First-principles data

1. PbSnTe₂ (space group Pmc2₁, no. 26): r²SCAN+rVV10 ρ 7.31 g cm⁻³, energy relative to competing phases 30 meV/atom, cohesive energy per atom 3.25 eV atom⁻¹
2. U3CS2 (space group P-3m1): r²SCAN ρ 11.14 g cm⁻³, cohesive energy per atom 6.24 eV atom⁻¹, DOS at the Fermi level 0.63 per eV per atom
3. Si3(NH3)NH4Br7 (space group P1): r²SCAN+D4 V/N 23 Å3/atom
4. Fe2O3 (space group P63/mmc): r²SCAN+U total magnetic moment per atom 0.0 μB per atom [measured: Fe2O3 (γ (maghemite), cubic): saturation moment per atom 0.48 μB]
5. Ni₃S₂ (space group R3̄c, no. 167): r²SCAN total magnetic moment per atom 0.0 μB per atom
6. CoCr₅O₉ (space group P1̄, no. 2): r²SCANh calculated minimum direct band gap 3.18 eV, ρ 5.45 g cm⁻³
7. CrF₂ (space group C2/m, no. 12): r²SCAN+U ρ 3.62 g cm⁻³ [measured: CrF2 (P21/c): density 3.79 g/cm³ (298 K)]
8. AgGeI₃ (space group P3m1, no. 156): HSE calculated band gap E_g 1.2 eV